According to r²SCAN, neutral V_Ni in Ti4Ni3Pd9 (P6_3/mmc, hexagonal) has a change in net magnetic moment per vacancy of 0.00 Bohr magnetons.
At the r²SCAN level, neutral V_Si in CsBeSiH5 (Pnnm, orthorhombic) shows a change in net magnetic moment per vacancy of 0.00 Bohr magnetons.